First-principles data

Calculations on gaseous SnMe3(NC4H8) (name: trimethyl(pyrrolidino)tin) with ωB97X-D3(BJ) yield a largest carbon–tin–nitrogen bond angle of 109 deg. With r2SCAN ΔSCF on r2SCAN+rVV10 geometries, we obtain for an F atom (bonded to Si; F-Si 1.65 Å; one of 2 alike) of intact adsorbed SiF4 on NH2/NH-terminated β-Si3N4(0001) with 6.0 NH2 nm⁻² and 6.0 NH nm⁻² (0.67 nm⁻² coverage) (remark: its lab check passed, but had no case like this) a F 1s core ionization energy (relative to the vacuum level of the surface with no adsorbate, calibrated using one experimental peak) of 689.53 eV. With optB88-vdW//rev-vdW-DF2, we obtain for the reaction SiI2CH3* → SiICH3* + I* on Mo(110) (remark: the same calculation in rev-vdW-DF2 missed its lab check; the saddle is mainly another motion than the bond's breaking; a reactant or product has no intact minimum; further bonds break past the saddle) a transition-state energy relative to the adsorbed reactant of 0.06 eV. With DFT-r2SCAN, we obtain for S substituting for Sc at the coincidence interface of Al3Sc(111) with N-terminated TiN(111) (Γ = 1/0.87 atoms/nm², 1:4 interface supercell, twisted by 0°, TiN lattice strained -3.4% and -3.4%) (remark: not checked against measurements; an idealized interface, with no sites tried inside the TiN) a solute segregation energy to the energetically preferred site from a substitutional site in bulk Al3Sc (negative if bound) of -0.94 eV. Calculations on an O atom (bonded to 3 In and 1 Ga; 3.47 Å from the defect) at interstitial H (charge +1; as a hydroxyl; nearest metals Zn at 2.3 Å, In at 2.6 Å, In at 2.7 Å, In at 2.8 Å and In at 2.9 Å) in In-Ga-Zn oxide (amorphous, 5:1:3 metal atomic ratio) with LAK on r2SCAN geometries (remark: such values missed their lab check; a learned potential made the glass; the sign means little, as η is near 1) yield a C_Q (e²qQ/h) of ¹⁷O of -1.85 MHz. Calculations on the band of the O-H stretch of OH bonded to two Al (the lower in wavenumber of 2 such; one mode per cell) at the reacting site before the step O-H* + O-HfCl3* → (O)2HfCl2* + HCl (earlier: HfCl4 binds at O-H and loses Cl as HCl) on hydroxyl-covered (0001) face of alpha-Al2O3 with 15.3 bridged OH groups/nm² (cell area 1.4 nm²) with r2SCAN+rVV10 (remark: not checked against measurements) yield an IR band intensity per simulation cell (electric field along the surface normal) of 11 km/mol. With scalar-relativistic r2SCAN, we obtain for an isolated system of one neutral selenium atom and one neutral tellurium atom (state: lowest found, ratio: interaction energy / unscreened nuclear repulsion energy) (remark: not checked against measurements) a φ(r = 1.3 Å) of 0.00302, a φ(r = 1.4 Å) of 0.00213, a φ(r = 1.5 Å) of 0.00145, a φ(r = 1.6 Å) of 0.000929, a φ(r = 1.8 Å) of 0.000248 and a φ(r = 2 Å) of -0.000111. Calculations on gaseous LaCl3 (name: lanthanum trichloride) with ωB97M-V//ωB97X-D3(BJ) yield a cation relaxation energy (E_relaxed − E_neutral geometry) of -1.19 eV and an energy change on structural relaxation of the anion after vertical electron attachment of -0.10 eV. Calculations on a surface Ti atom (bonded to 5 N, and to Co of the adsorbate; 0.1 Å below the adsorbate-free surface's top heavy atom) beside intact adsorbed CoCp(CO)2 on pristine TiN(100) (0.86 nm⁻² coverage) with RPBE ΔSCF on r2SCAN+rVV10 geometries (remark: its lab check passed, but had no case like this; partly dissociated, with a bond stretched by over 18%) yield a binding energy offset of the titanium 2p3/2 photoemission peak from the substrate's own peak of 0.14 eV. Calculations on gaseous RuOBr⁺ (singlet, cation of: bromooxoruthenium) with ωB97M-V//ωB97X-D3(BJ) (remark: a ground state's spin is unsure) yield a singlet–triplet electronic energy gap (ET − ES) of 0.47 eV and a singlet–quintet electronic energy gap (E_quintet − E_singlet) of 0.53 eV. Calculations on an O atom (bonded to 2 Ga and 2 Zn; 3.49 Å from the defect) at interstitial H (charge +1; as a hydroxyl; nearest metals Zn at 2.3 Å, Ga at 2.4 Å, Ga at 2.8 Å, Zn at 3.0 Å and Zn at 3.1 Å) in amorphous Ga-Zn oxide (Ga:Zn = 1:2) with HSE06 on r2SCAN geometries (remark: such values missed their lab check; a learned potential made the glass; includes a lasting rearrangement of the glass) yield a C_Q (e²qQ/h) of ¹⁷O of 4.00 MHz. Calculations on the etch step (*O)2SiF2 + ClF3(g) → (*O)SiF3 + *OClF2 (ClF3 breaking the Si-O back bond; once the site has reacted with 1 HF) on (101) face of low cristobalite (SiO2) bearing 4.9 F atoms per nm² (1.63 nm² surface cell) with HSE06-D3(BJ)//r2SCAN+rVV10 (remark: not checked against measurements; other bonds change too) yield a product energy relative to the separated reactants of -0.12 eV. Calculations on the reaction C2H5* → CH3* + CH2* on Al-terminated Al3Ti(110) with optB88-vdW//rev-vdW-DF2 (remark: not checked against measurements) yield a ΔE of reaction with adsorbates at infinite separation of 0.11 eV. With DFT-r2SCAN, we obtain for 3C-SiC (F-43m) with Te on 3.12% of the Si sites (1.5×10²¹ cm⁻³) (periodic array of neutral dopants, at the undoped r2SCAN lattice, site symmetry -43m, no spin-orbit coupling) (remark: not checked against measurements; another form is close in energy, and other methods may prefer it) a shift of the valence band maximum on doping, referenced to the host atomic cores of -0.109 eV, a band-unfolding weight of the VBM state of 99 %, a VBM weight on Te of 0.7 %, a ΔEC on doping (host-core aligned) of -0.210 eV, an unfolded weight at the conduction band edge Ec of 98 % and a Te character at the bottom of the conduction band of 12 %. With RPBE//rev-vdW-DF2, we obtain for the decomposition of adsorbed CH3C to adsorbed CH3 and adsorbed atomic carbon over the Si-terminated (011) surface of MnP-structured RhSi (lattice constants b < a < c) (remark: not checked against measurements) a ΔE of reaction with adsorbates at infinite separation of 0.01 eV. Calculations on a C atom (in C2H5; bonded to 3 H and C; one of 2 alike) of the adsorbed product of the step ZnEt* → Zn* + Et* (earlier: ZnEt2 dissociates at its bond to Et) on bare Ru(0001) (coverage 0.99 per nm²) with PBEsol ΔSCF on r2SCAN+rVV10 geometries (remark: not checked against measurements; the product may have lower forms) yield a C 1s core-level shift vs. C bonded to 3 H and C in gaseous DEZ (adsorbate-free surface work function added) of -0.63 eV. With ωB97M-V//ωB97X-D3(BJ), we obtain for H loss from NH2I⁺ to give NHI⁺ in the gas phase (remark: not checked against measurements; a ground state's spin is unsure) an E_diss at 0 K of 4.73 eV. With r2SCAN+rVV10, we obtain for AlH3(NMe3) adsorbed on bare NiSi(010), in the setting Pnma, whose b is the shortest axis (adsorbed as the whole molecule, 0.89 per square nanometre) (remark: not checked against measurements; the thin slab distorts; the surface is metastable, as it has a lower form; at best metastable, as a reacted form is lower in r2SCAN+rVV10) an adsorbate binding energy Eb (more negative = stronger binding) of -2.44 eV. Calculations on an O atom (bonded to 2 In and 2 Zn; 2.62 Å from the defect) at an O vacancy holding two H (charge 0; as two H on metals; the missing O was bonded to 3 In and 1 Zn; nearest metals Zn at 2.1 Å, In at 2.2 Å, In at 2.3 Å, In at 2.5 Å and Zn at 3.1 Å) in In-Ga-Zn oxide (amorphous, 4:2:3 metal atomic ratio) with HSE06 on r2SCAN geometries (remark: such values missed their lab check; a learned potential made the glass) yield a C_Q (e²qQ/h) of ¹⁷O of 2.97 MHz. Calculations on the Si vacancy at the 90° Shockley partial dislocation in cubic Si (space group Fd-3m, No. 227) (Burgers vector 1/6⟨112⟩, line along ⟨110⟩, glide plane (111), core structure: glide set, with the single-period reconstruction, one defect per 15.4 Å of line) with DFT-r2SCAN (remark: this method missed its lab check) yield a dislocation binding energy for a Fermi level 0.08 eV above the valence band maximum, positive if attractive of 2.59 eV and a dislocation binding energy for a Fermi level 0.59 eV above the valence band maximum, positive if attractive of 2.56 eV. With optB88-vdW//r2SCAN+rVV10, we obtain for Mo(CO)6 adsorbed on a full inhibitor layer of 1-hexyne (bound by BuCCH → C6H9* + ½ H2; 5.4 per nm²) on bare W(110) slab (1.48 nm² supercell) (remark: not checked against measurements) an E_ads of the molecule (negative = bound) of -0.59 eV. With ωB97M-V/C-PCM//B3LYP-D4, we obtain for the CH3C(O)OOH + SiH2F(SiH3) reaction yielding CH3COOH + SiH2F(OSiH3) in water (purely implicit solvation in pure water, undissociated molecules at 1 M) (remark: checked against only a few measurements) a ΔrG(25 °C) of -539.6 kJ/mol. With ωB97M-V//ωB97X-D3(BJ), we obtain for the reaction SnF⁻(g) → Sn(g) + F⁻(g) (remark: not checked against measurements; an atom's spin-orbit lowering may be too small) an E_diss at 0 K of 2.64 eV. Calculations on the reaction NH* → H* + N* on Si-terminated CoSi2(111) with harmonic transition-state theory on optB88-vdW//rev-vdW-DF2 (remark: the same calculation in rev-vdW-DF2 missed its lab check on barriers; the surface itself rearranges) yield a log10 of the reverse rate coefficient in s⁻¹ per surface site at 300 °C, for unit coverages of the reacting species of 4.1.